{"formula": "K2S3", "sg": "Cmc21", "case": "(100) surface, 10.8 Å film", "xc": "LDA", "remark": "doubtful: it includes the strain energy of another functional's geometry", "surface energy [J/m2]": 0.4}